Compound, Symmetry, Case, Method, Remark, Energy of formation [eV]
MgPd3Au12, P4/mmm, "neutral Pd vacancy (site 1 of 2), 32-atom cell, from the pure elements", PBEsol, -, 0.9
PbFe2HfO6, No. 38, "neutral missing O atom (V_O) (next to 2 Fe and 1 Hf), 30-atom cell, chemical potentials of the pure elements", PBEsol, not the ground state, 4.1
Mg4RhPd2Ag, No. 166, "neutral Ag-on-Pd antisite (Ag_Pd), 32-atom cell, chemical potentials of the pure elements", r2SCAN, -, 1.1
K2PdF3Cl, No. 38, "neutral missing Pd atom (V_Pd), 28-atom cell, chemical potentials of the pure elements", PBEsol, -, 3.1
ScHfGa6, No. 123, "neutral missing Sc atom (V_Sc), 32-atom cell, chemical potentials of the pure elements", r2SCAN, doubtful, 2.3
MgHg3ZnTe5, Cm, "neutral Te vacancy (site 4 of 5), 30-atom cell, from the pure elements", r2SCAN+rVV10, -, 3.7
ordered Ta0.5Nb0.5As0.5P0.5, No. 9, "neutral missing Nb atom (V_Nb) (site 1 of 2), 32-atom cell, chemical potentials of the pure elements", r2SCAN, -, 4.1
Sr2Cu4GeAs3, No. 115, "neutral missing Cu atom (V_Cu) (site 3 of 3), 30-atom cell, chemical potentials of the pure elements", MS-B86bl, doubtful: it includes the strain energy of another functional's geometry, 0.5